HSE06 hybrid DFT gives ZrTiPbN2 in Cmcm (remark: without LO-TO splitting) a highest Γ-point phonon frequency of 841 cm^-1.
N12 predicts that SrPdF6 in R-3 has a static relative permittivity of 5.0.
DFT-LDA gives TiPbF$_{6}$ in Fm$\bar{3}$m (with the lattice vectors of CaTiF$_{6}$) (remark: without LO-TO splitting) a highest Γ-point phonon frequency of 758 cm^-1.
DFT-LDA gives Sc$_{2}$TeSe$_{3}$ in P1 (biaxial ε$_{∥}$ = -4.5%, (010) plane) a strain energy of 27.32 meV per atom and a mean in-plane stress σ$_{∥}$ (positive = tensile) of -4.244 GPa.
HSE06 hybrid DFT gives TiHf$_{2}$SiO$_{8}$ in Cmm2 a computed E$_{g}$ (direct) of 3.763 eV.
OFR2 predicts that RuNbAs in F$\bar{4}$3m has an E$_{f}$ of -0.54 eV per atom.
PET-MAD-S 1.6 (machine-learned potential) gives In5P4Sb in Imm2 an E$_{f}$ of -0.32 eV per atom.
r2SCAN meta-GGA gives KB$_{3}$S$_{5}$ in P1 (+2.4% uniaxial strain parallel to [010]) a volume per atom of 21.1 Å^3/atom.
DFT-LDA predicts that ZrSn$_{4}$S$_{4}$Se$_{6}$ in P3m1 has an orientationally averaged effective hole mass (harmonic average) of 0.656 m0.
DFT (PBEsol) predicts that SnTiSe$_{2}$Te$_{2}$ in C2/m has a density of states N(E) averaged over approximately E$_{F}$ ± 0.2 eV of 0.453 states/eV per atom, a shear modulus (VRH average) of 13.89 GPa, an isotropic Young's modulus in the Voigt–Reuss–Hill (VRH) scheme of 36.72 GPa, a Poisson's ratio (Hill) of 0.322, a longitudinal wave speed c$_{L}$ in a polycrystal of 2.969 km s⁻¹ and an aggregate shear-wave velocity V$_{S}$ of 1.522 km s⁻¹.
r2SCAN meta-GGA predicts that In$_{2}$Se in P$\bar{3}$m1 ((11$\bar{2}$0) biaxial strain, ε$_{∥}$ = -1.5%, ε$_{⊥}$ = 0) has an average nearest-neighbor distance ⟨d$_{NN}$⟩ of 2.908 Å, a shortest In–neighbor distance in the first coordination shell of 2.908 Å and a distance from indium to the furthest atom in its first coordination sphere of 3.124 Å.
HSE06 hybrid DFT predicts that ZnMgTe$_{2}$ in P$\bar{4}$m2 (biaxial ε$_{∥}$ = +0.5%, (100) plane) has a computed E$_{g}$ (direct) of 2.436 eV.